Simulation summary

crystal; symmetry; system; method; remark; result
Cd2 F1 N1; R-3m; (11-20) surface, 3.5 Å thick film; DFT (PBEsol); -; "avg. NN distance r_NN 2.199 Å; film thickness measured between the outermost atomic centers 1.647 Å; minimum interatomic distance 2.170 Å"
AlSe (aluminum monoselenide); C2/m; freestanding sheet, 2L; r²SCAN+D3(BJ); -; "avg. NN distance r_NN 2.448 Å; z_max − z_min of the atomic positions 8.839 Å"
B1 tantalum carbide; -; (110) surface, 4.8 Å thick film; DFT (PBE); -; "avg. NN distance r_NN 2.186 Å; film thickness measured between the outermost atomic centers 3.185 Å; minimum interatomic distance 2.129 Å"
Ga3 P2 Sb1; P3m1; (11-20) surface, 6.0 Å thick film; DFT (PBEsol); -; "avg. NN distance r_NN 2.393 Å; film thickness measured between the outermost atomic centers 4.954 Å; minimum interatomic distance 2.321 Å"
ordered MoGe0.5Si1.5; Amm2; (010) surface, 6.8 Å thick film; DFT (PBEsol); -; "avg. NN distance r_NN 2.560 Å; film thickness measured between the outermost atomic centers 4.846 Å; minimum interatomic distance 2.487 Å"
ordered W0.5Mo0.5N; P63/mmc; (11-20) surface, 7.0 Å thick film; DFT (LDA); -; "avg. NN distance r_NN 2.090 Å; film thickness measured between the outermost atomic centers 5.481 Å; minimum interatomic distance 2.048 Å"
ordered PbS0.75Se0.25; R-3m; (11-20) surface, 8.6 Å thick film; DFT (PBE); -; "avg. NN distance r_NN 2.774 Å; film thickness measured between the outermost atomic centers 6.557 Å; minimum interatomic distance 2.750 Å"
hcp ruthenium; -; (0001) surface, 8.6 Å thick film; DFT (PBE); -; "avg. NN distance r_NN 2.605 Å; film thickness measured between the outermost atomic centers 6.315 Å; minimum interatomic distance 2.605 Å"
Co1 Cu1 Ir1 Ni1; Pmm2; (110) surface, 4.2 Å thick film; DFT (PBE); -; "avg. NN distance r_NN 2.487 Å; film thickness measured between the outermost atomic centers 2.326 Å; minimum interatomic distance 2.439 Å"
MnPSe3 (manganese phosphorus triselenide); R-3; freestanding sheet, 1L; rev-vdW-DF2; not the ground state; "avg. NN distance r_NN 2.322 Å; z_max − z_min of the atomic positions 3.363 Å; a-axis length 6.297 Å"
ordered PbS0.6Se0.4; R-3m; (11-20) surface, 8.5 Å thick film; DFT (r2SCAN); -; "avg. NN distance r_NN 2.774 Å; film thickness measured between the outermost atomic centers 6.545 Å; minimum interatomic distance 2.732 Å"
orthorhombic zinc chloride; -; (100) surface, 9.6 Å thick film; DFT (PBEsol); -; "avg. NN distance r_NN 2.196 Å; film thickness measured between the outermost atomic centers 7.835 Å; minimum interatomic distance 2.132 Å"
Al2 C1 S1; R3m; (11-20) surface, 10.2 Å thick film; DFT (PBEsol); -; "avg. NN distance r_NN 1.966 Å; film thickness measured between the outermost atomic centers 9.224 Å; minimum interatomic distance 1.705 Å"
NbS2; P63mc; sheet, 3 layers; PBE+D3(BJ); -; "avg. NN distance r_NN 2.468 Å; z_max − z_min of the atomic positions 14.84 Å; average spacing between adjacent layers 5.865 Å"
As2 B1 Ga2 Sb1; P3m1; (11-20) surface, 7.8 Å thick film; DFT (r2SCAN); -; "avg. NN distance r_NN 2.269 Å; film thickness measured between the outermost atomic centers 6.555 Å; minimum interatomic distance 2.010 Å"
Mo5 W2; C2/m; (001) surface, 5.2 Å thick film; DFT (PBE); -; "avg. NN distance r_NN 2.562 Å; film thickness measured between the outermost atomic centers 4.167 Å; minimum interatomic distance 2.541 Å"